First-principles data

## RhGa15Ge4Sb8Te4 (20-1) surface (Cm, no. 8)
r²SCAN+rVV10 results
surface energy: 0.72 J/m2

## Tl2SeS (Fmmm)
evGW0 from r²SCAN results
least direct gap by evGW0: 1.63 eV

## ordered Hf0.25Zr0.75O2 (P-1, no. 2)
r2SCAN meta-GGA results
electronic permittivity by r2SCAN: 4.78

## Ba7PbAl16O32 (P3)
r²SCAN0 results
net magnetic moment: 0.00 μB/atom